α-TiCr<sub>2</sub>, Mo on the Cr site, 1 in 16 by DFT-PBEsol => ΔE<sub>sub</sub> 0.3 eV
cesium gallium phosphide (Cs<sub>3</sub>GaP<sub>2</sub>) (P2<sub>1</sub>/c), Hg on the Ga site (site 1 of 2), 1 in 8 by DFT-PBEsol (remark: doubtful) => ΔE<sub>sub</sub> 1.2 eV
niobium nickel germanide (NbNiGe) (I4/mmm), Ga on the Ge site, 1 in 10 by DFT-HSE06 => ΔE<sub>sub</sub> 0.5 eV
scandium platinum silicide (ScPt<sub>2</sub>Si<sub>2</sub>) (P4/nmm), Zr on the Sc site, 1 in 8 by DFT-PBEsol => ΔE<sub>sub</sub> 0.1 eV
HfP<sub>2</sub>S<sub>6</sub> (Fdd2), Sn on the P site, 1 in 8 by DFT-r2SCAN => ΔE<sub>sub</sub> 1.7 eV
Th5Pb3 (P63/mcm), Ga substituting for Pb, 1 in 12 by SevenNet-0 (machine-learned potential) => ΔE<sub>sub</sub> -0.1 eV
Pt2B (P63/mmc), Zr substituting for Pt, 1 in 16 by DFT-r2SCAN => ΔE<sub>sub</sub> -2.0 eV
In2Al3P3Sb2 (R3m), Mg substituting for In (next to 1 P and 3 Sb), 1 in 8 by DFT-HSE06 (remark: doubtful: it includes the strain energy of another functional's geometry) => ΔE<sub>sub</sub> -0.6 eV